low-density amorphous InGaZnO4 (5.53 g/cm³), O atom (bonded to 2 Ga and 2 Zn at 1.84 to 2.47 Å), quenched, defect-free, sample ID 3 by HSE06 on r2SCAN geometries (remark: such values missed their lab check; a learned potential made the glass) → ¹⁷O quadrupole coupling constant (C_Q) -4.33 MHz